Calculations on the neutral point defect V_Ge in FeGe (space group #12) (Wyckoff position 4i (0.19, 0, 0.86), Ge-rich limit) with DFT (r2SCAN) (remark: ends as Fe on Ge's site beside a vacancy of Fe) yield a ΔEf of 0.87 eV.
Calculations on the neutral point defect V_Fe in FeTaGe (space group #62) (iron-rich environment) with DFT (r2SCAN) yield a ΔEf of 0.84 eV.
Calculations on the neutral point defect V_Mg in Ni4MgCe (space group #216) (magnesium-rich environment) with DFT (r2SCAN) yield a ΔEf of 0.72 eV.
Calculations on the neutral point defect V_Ba in orthorhombic Zn2BaAs2 (barium-rich environment) with DFT (r2SCAN) yield a ΔEf of 3.71 eV.
With DFT (r2SCAN), we obtain for the neutral point defect V_Ta in TaLi3O4 (space group #13) (4g position, fractional coordinates 0.3, 0.38, 0.42, Ta-rich chemical potential) a ΔEf of 14.62 eV.
With DFT (r2SCAN), we obtain for a neutral Ge vacancy in MnFe6Ge6 (space group P6/mmm) (site 2c at 1/3 2/3 0, Ge-rich) (remark: ends as Mn on Ge's site beside a vacancy of Mn) a ΔEf of 0.87 eV.
Calculations on a neutral Zr vacancy in 1T-ZrTe2 (space group P-3m1) (Zr-rich) with r2SCAN+rVV10 yield a ΔEf of 5.08 eV.
With r2SCAN+rVV10, we obtain for a neutral Ag vacancy in AgVP2S6 (space group P2/c) (Ag-rich) a ΔEf of 1.12 eV.
Calculations on the neutral point defect V_Ru in Ru7W (space group #187) (Ru-rich chemical potentials, position 3j, (x, y, z) = (0.5, 0.5, 0)) with DFT (r2SCAN) yield a ΔEf of 2.87 eV.
With r2SCAN+rVV10, we obtain for the neutral point defect V_La in Bi3LaS6 (space group #11) (lanthanum-rich environment) a ΔEf of 8.62 eV.
Calculations on the neutral point defect V_O in Os3Rb2O5Cl7 (space group #15) (lattice site 4a (0 0 0), μ_O at the O-rich limit) with DFT (r2SCAN) yield a ΔEf of 3.70 eV.
Calculations on the neutral point defect V_Ti in AlTiAu2 (space group #225) (titanium-rich environment) with DFT (r2SCAN) yield a ΔEf of 0.87 eV.